Formula, System, Theory, Remark, ¹¹⁵In C_Q [MHz]
InGaZnO4 in a low-density amorphous state at 5.53 g/cm³, "In atom (bonded to 5 O at 2.10 to 2.30 Å), defect-free, quenched sample 7", LAK on r2SCAN geometries, "such values missed their lab check, which had only other elements; a learned potential made the glass", 130